First-principles data

NbRu3Co2Al4 [P4mm] was studied in MACE-MPA-0 (machine-learned potential), where its formation energy equals -0.56 eV/atom.
Within r2SCAN+rVV10, rhombohedral As$_{3}$Se$_{4}$ [R$\bar{3}$m, #166] is found to have a formation energy of 0.00 eV/atom.
Within PET-MAD-S 1.6 (machine-learned potential), orthorhombic AlRu$_{3}$NbTi [Amm2, #38] is found to have a formation energy of -0.72 eV/atom.
Within PET-OMat-S (machine-learned potential), tetragonal AgCsBr$_{3}$ [I4/mmm, #139] is found to have a formation energy of -1.06 eV/atom.
Within GAM, monoclinic CoRu$_{5}$Nb$_{4}$ [C2/m, #12] (remark: doubtful: it includes the strain energy of another functional's geometry) is found to have a formation energy of -0.15 eV/atom.
Within DFT (PBEsol), tetragonal NbScGe [P4/nmm, #129] is found to have a formation energy of -0.69 eV/atom.
Within r2SCAN meta-GGA, tetragonal Ga$_{2}$Pt$_{4}$Sr [P4$_{2}$/mnm, #136] is found to have a formation energy of -0.81 eV/atom.
Ba2ZnSeO6 [Fm-3m] was studied in BLYP+D3(BJ), where its formation energy equals -1.88 eV/atom.
LaPtGe2 [Cmcm] was studied in HSE06 hybrid DFT (remark: doubtful: it includes the strain energy of another functional's geometry), where its formation energy equals -1.07 eV/atom.
Within DFT (PBEsol), rhombohedral MoZnF$_{6}$ [R$\bar{3}$, #148] is found to have a formation energy of -2.35 eV/atom.
Within PET-OMat-S (machine-learned potential), tetragonal Pd$_{3}$Pt$_{4}$Ir [I4/mmm, #139] is found to have a formation energy of 0.00 eV/atom.
Cs3IrH6 [Fm-3m] was studied in DFT (PBEsol), where its formation energy equals -0.40 eV/atom.
Within r2SCAN meta-GGA, monoclinic Al$_{4}$In$_{2}$As$_{3}$Sb$_{3}$ [Cm, #8] is found to have a formation energy of -0.36 eV/atom.
orthorhombic AuRhSrBa$_{3}$ [Pmm2, #25] was studied in r2SCAN meta-GGA, where its formation energy equals -0.38 eV/atom.
Within WC, monoclinic BiAuPtBaSb [P2$_{1}$/m, #11] (remark: doubtful: it includes the strain energy of another functional's geometry) is found to have a formation energy of -0.67 eV/atom.
tetragonal SnNi$_{2}$Pd [P4/mmm, #123] was studied in PET-OMat-S (machine-learned potential), where its formation energy equals -0.26 eV/atom.
orthorhombic RhRuZr$_{2}$ [Amm2, #38] was studied in r2SCAN+rVV10, where its formation energy equals -0.74 eV/atom.
Cd3Zn2Se2Te3 [Imm2] was studied in PET-OMat-S (machine-learned potential), where its formation energy equals -0.52 eV/atom.
Within PET-OMAD-S (machine-learned potential), half-Heusler CdNaAs is found to have a formation energy of -0.32 eV/atom.
monoclinic SnRbCl$_{3}$ [P2$_{1}$/m, #11] was studied in DFT-LDA, where its formation energy equals -1.69 eV/atom.
Within DFT (PBEsol), tetragonal In$_{5}$PAs$_{4}$ [I4/mmm, #139] is found to have a formation energy of -0.05 eV/atom.
orthorhombic Al$_{3}$Pt [Pnma, #62] was studied in DFT (PBEsol), where its formation energy equals -0.66 eV/atom.
RuRhNi3 [Cm] was studied in PET-OMat-S (machine-learned potential), where its formation energy equals 0.05 eV/atom.
monoclinic Mo$_{2}$WNb$_{2}$S$_{10}$ [Cm, #8] was studied in r2SCAN+D3(BJ)-ATM, where its formation energy equals -1.13 eV/atom.